Computed values

When an O vacancy with added NH near the interface of nitrided SiO2 on the polar faces of 4H-SiC (0.9 Å into the amorphous SiO2 from interface 1, the Si face, (0001), of 4H-SiC against nitrided SiO2) is calculated with TASK (remark: one site in one model; the passivant doesn't stay bonded at the defect; includes a wider rearrangement of the stack; its rebonding leaves an atom further out short of a bond; the same calculation in HSE06 missed its lab check), the transition level above valence band of 4H-SiC (+2/0) is 0.41 eV.